compound & space group & system & method & remark & vertical photoluminescence energy for hole capture at charge -3 [eV] \\
\hline
monoclinic HfO2 & P21/c & vacancy of Hf next to a vacancy of O, on the O site with 3 Hf neighbours at a mean 2.08 Å, net spin 0 μB at charge -2 and 1 μB at charge -3, in a metastable form at charge -3 & HSE06 & the host also self-traps holes; such energies were too low in their lab check & 3.80 \\